cleavage of the AsO2–Br bond in gas-phase AsO2Br | PBE0-D3(BJ)//ωB97X-D3(BJ) (remark: not checked against measurements) | BDE at 0 K: 2.12 eV
the reaction CO2* → CO* + O* on Al-terminated Al3Ti(110) | RPBE//rev-vdW-DF2 | forward barrier E_a,fwd, referenced to the adsorbed reactant: 0.11 eV | apparent activation barrier, referenced to the gas-phase reactant: 0.11 eV
RhI2/Rh(111) adsorption system | rev-vdW-DF2 | net atoms-in-molecules (AIM) charge of the adsorbate: -0.04 e | work function change upon adsorption at one adsorbate per 1.01 nm²: -0.74 eV | highest-frequency harmonic mode of the adsorbate: 179 cm⁻¹
InGaZnO4 (P2/m), Al on Zn's site next to a vacancy of O, with its cations ordered, on the O site with 3 In + 1 Zn neighbours at a mean 2.12 Å, net spin 0 μB at charge +3 and 1 μB at charge +2 | DD-r2SCAN (remark: one charge is never the lowest (negative U); the pair isn't bound at some charges; from an extrapolated curve; such barriers missed their lab check, and real ones can be far lower) | classical barrier for electron capture at charge state +3 (configuration-coordinate diagram): 0.01 eV | Marcus activation energy for electron capture by the defect in charge state +3: 0.00 eV | non-radiative hole-capture barrier by Marcus theory, starting from charge state +2: 1.21 eV
B–N bond scission in aqueous B(OH)2-NHSiH3, a molecular model of SiBN, by H2O with the aid of H3PO4, 3 further explicit waters, etchant at 1 mol/L, an alternative to the lowest path found, associative path | PBE0-D3(BJ)/SMD//B3LYP-D4 (remark: this method missed its lab check) | largest free energy barrier at 25 °C measured from the reactants or any preceding minimum: 58.7 kJ/mol
interstitial H near the interface of SiO2 on the polar faces of 4H-SiC, 1.0 Å into the 4H-SiC from interface 1, the Si face, (0001), of 4H-SiC against SiO2, bonded to 1 C + 1 Si at charge +1, bonded to 3 Si at charge -1 | TASK (remark: one site in one model; a metastable level in HSE06; the same calculation in HSE06 missed its lab check) | ε(+1/0) − E_VBM, 4H-SiC: 2.27 eV
Zn-Zr co-doped wurtzite GaN with 16.7% Zn and 16.7% Zr on the cation sites, (0001) film at -2% biaxial strain, one quasi-random Ga32Zn8Zr8N48 cell | r²SCAN (remark: the same calculation in r2SCAN+rVV10 missed its lab check) | high-frequency dielectric constant perpendicular to the c axis: 6.01 | out-of-plane optical dielectric constant (parallel to c): 6.26
substrate-free ZrO2 film 5 cation layers thick, cut parallel to the (101) plane of the tetragonal P42/nmc crystal, indexed on a 3.6 × 3.6 × 5.2 Å cell, with 3 HCl taken up on each face per 45 Å² cell | one-shot HSE06 on r2SCAN+rVV10 orbitals and geometries (remark: not checked against measurements; sensitive to the arrangement of H; the k-mesh can miss a band edge) | electron affinity (EA) based on the bulk conduction band edge, averaged over the top and bottom surfaces: 3.39 eV
gas-phase reaction VH4⁻ → VH3⁻ + H | ωB97M-V//ωB97X-D3(BJ) (remark: not checked against measurements) | 0 K dissociation energy: 2.64 eV
H-terminated 4H-SiC(0001), reaction SiH2(g) + H* → SiH3* (insertion in a surface bond) at a surface Si atom, 0.98 nm² cell | HSE06-D3(BJ)//r2SCAN+rVV10 (remark: not checked against measurements; a structure isn't fully relaxed) | E_rxn (product vs. separated reactants): -1.10 eV
a-TiO2 (4.1 OH/nm²), reaction O-H* + HfCl4 → O-HfCl3* + HCl, 1.46 nm² cell | r2SCAN+rVV10 (remark: this method missed its lab check on barriers; one patch of a glass that a learned potential made) | reaction barrier from the adsorbed state: 0.64 eV | transition-state energy relative to the separated reactants: -1.47 eV
α-cristobalite SiO2(101) with 4.9 single silanols per nm², band of the bend of OH bonded to Si (mixed with the Si-O stretch of OH bonded to Si; motion of the slab's own bonds; 4 modes per cell) at the reacting site before the step O-H* + SiMe2(NMe2)2 → O-SiMe(NMe2)2* + CH4, 1.6 nm² cell | GGA-PBEsol (remark: not checked against measurements; rough, from few k-points) | in-plane infrared intensity I_x + I_y per cell: 310 km/mol
O at the coincidence interface of Ru(0001) with N-terminated TiN(111), one solute atom per 1.01 nm², matched at 16:13 surface cells, rotated by 13.9°, TiN strained by 0.3% and 0.3% | GGA-PBEsol (remark: the same calculation in r2SCAN missed its lab check; an idealized interface, with no sites tried inside the TiN) | Δ(2γ_int) per solute atom in the Rice-Wang model, solute on the TiN fracture surface (negative = embrittling): 0.40 eV
amorphous In-Ga-Zn oxide (In:Ga:Zn = 1:1:2), In atom (neighbours O at 2.09, 2.09, 2.28 and 2.34 Å; nearest metal Zn at 3.00 Å; 1.6 Å from the defect) with the most spin in its sphere at an O vacancy holding one H (charge 0; as H on metal; the missing O was bonded to 1 In and 2 Zn; nearest metals In at 1.6 Å, Zn at 2.2 Å, Zn at 2.4 Å, Zn at 3.1 Å and Ga at 3.4 Å) | r²SCAN (remark: not checked against measurements; a learned potential made the glass; it may ionize in a larger cell; this method's Ga and In couplings were 30 to 70% too small in two measured radicals; the isotropic part lacks core polarization; this form is never the stable one in HSE06) | ¹¹⁵In Fermi contact hyperfine coupling: 3287 MHz | principal value of A(¹¹⁵In) with the smallest magnitude: 3214 MHz | principal hyperfine parameter A_ii of ¹¹⁵In (second largest in magnitude): 3219 MHz | ¹¹⁵In hyperfine coupling tensor principal component (largest in magnitude): 3427 MHz
CH3NH2/PtSi(011), Si-terminated, axes b < a < c | rev-vdW-DF2 (remark: this method missed its lab check) | surface binding energy of the adsorbate, E_b (negative if bound): -1.51 eV | E_f [CH4(g)/NH3(g)/H2(g) reference]: -0.47 eV
Ga4Ca (I4/mmm, #139), r2SCAN structure | HSE06 | average Fermi velocity: 12.2 ×10⁵ m/s